tetragonal FeNi4Pd2Pt (P4mm, no. 99), under uniaxial strain of +0.75% in the [001] direction
functional: MACE-MPA-0 (machine-learned potential)
energy relative to the unstrained cell: 0.304 meV/atom
uniaxial stress, positive in tension: 1.016 GPa

rhombohedral ordered Sn0.6Ge0.2Si0.2 (R3m, no. 160), under biaxial strain of -2% in the (0001) plane
functional: GGA-PBE
remark: doubtful
energy relative to the unstrained cell: 8.055 meV/atom

ordered W0.5Mo0.5Se2, two-dimensional crystal, +1.5% uniaxial strain along the shortest lattice vector
functional: SevenNet-l3i5 (machine-learned potential)
energy relative to the unstrained cell: 1.499 meV/atom
uniaxial stress, positive in tension: 0.990 N/m

rhombohedral ordered Sn0.5Ge0.125Si0.375 (R3m, no. 160), under biaxial strain of -0.5% in the (0001) plane
functional: PET-OMat-S (machine-learned potential)
energy relative to the unstrained cell: 0.296 meV/atom
mean in-plane stress, positive in tension: -0.331 GPa

hexagonal palladium monoselenide (P63/mmc, no. 194), under uniaxial strain of +1% in the [0001] direction
functional: PET-OMAD-S (machine-learned potential)
energy relative to the unstrained cell: 0.524 meV/atom
uniaxial stress, positive in tension: 0.912 GPa

Co4Ni4Si3Ge (Pm), -2% uniaxial strain along [010]
functional: PET-OMat-S (machine-learned potential)
energy relative to the unstrained cell: 2.811 meV/atom
uniaxial stress, positive in tension: -4.163 GPa

A15 triniobium aluminide (Pm-3n, no. 223), under biaxial strain of +1% in the (110) plane
functional: GGA-PBEsol
remark: doubtful
energy relative to the unstrained cell: -1.542 meV/atom

Ge2PtS3Se3, sheet, +0.5% biaxial strain in its plane
functional: MACE-MPA-0+D3(BJ) (machine-learned potential)
energy relative to the unstrained cell: 0.580 meV/atom
mean in-plane stress, positive in tension: 0.513 N/m

19H-carborundum (P3m1, no. 156), under biaxial strain of -1.2% in the (0001) plane
functional: Vashishta (force field)
energy relative to the unstrained cell: 4.354 meV/atom
mean in-plane stress, positive in tension: -5.779 GPa

monoclinic Ge4SSe2Te (Pm, no. 6), under biaxial strain of -0.5% in the (001) plane
functional: rVV10
energy relative to the unstrained cell: 0.361 meV/atom
mean in-plane stress, positive in tension: -0.434 GPa

β-trisilicon tetranitride (P63/m, no. 176), under biaxial strain of +0.75% in the (0001) plane
functional: GGA-PBE
energy relative to the unstrained cell: 1.988 meV/atom
mean in-plane stress, positive in tension: 3.982 GPa

indium(II) sulfide, two-dimensional crystal, uniaxial strain εyy = +0.8%, y in-plane and ⊥ shortest lattice vector
functional: GGA-PBE
energy relative to the unstrained cell: 0.206 meV/atom
uniaxial stress, positive in tension: 0.428 N/m